## BaHoFe4O7 (P1)
r²SCAN+U results
electron effective mass: 7.50 m_e

## CsGeAsCl6 (P312)
r²SCAN+rVV10 results
electron effective mass: 1.30 m_e